amorphous InGaZnO4, O atom (bonded to 1 In, 1 Ga and 1 Zn; 3.41 Å from the defect) at interstitial H (charge -1; as a hydroxyl; nearest metals Zn at 2.4 Å, Ga at 2.4 Å, Zn at 2.7 Å, In at 3.1 Å and In at 3.3 Å) by DFT (r2SCAN) (remark: such values missed their lab check; a learned potential made the glass; metals trap two of the electrons, and in HSE06 such forms are almost never as stable as charge +1; includes a lasting rearrangement of the glass) → ¹⁷O QCC (C_Q) 3.91 MHz, EFG asymmetry parameter η 0.26